Crystal; Case; Functional; Closest C···Ru contact, C of the molecule to Ru of the surface [Å]; Minimum distance between ruthenium atoms of the molecule and surface ruthenium atoms [Å]; z(Ru, precursor) − z(top heavy atom, undisturbed layer) [Å]; net Bader charge of the adsorbed molecule [e]
Ru(0001) (clean surface); "tricarbonyl(trimethylenemethane)ruthenium adsorbed on a full inhibitor layer of p-toluidine (bound by toluidine → C7H8N* + ½ H2; 1.9 per nm²), less one molecule per cell,, 1.57 nm² cell"; r²SCAN+rVV10; 2.13; 2.57; -0.8; -1.46